Simulation summary

| Formula | System | Functional | Remark | Initial-state In 1s core-level shift (CLS) from the mean In binding energy in the defect-free film [eV] | Initial-state In 1s core-level shift (CLS) from the same atom's binding energy in the pristine structure [eV] |
|---|---|---|---|---|---|
| am-In₂O₃ | In atom (bonded to 5 O; to 6 O without the defect; 2.24 Å from the defect) at an O vacancy (charge +2; the missing O was bonded to 4 In; nearest metals In at 2.2 Å, In at 2.6 Å, In at 2.7 Å, In at 2.8 Å and In at 3.6 Å) | r2SCAN | not checked against measurements; a learned potential made the glass; includes a lasting rearrangement of the glass; without the cell's charged background, about 0.2 eV higher per unit of positive charge; with the core hole its sign may differ | 0.14 | 0.35 |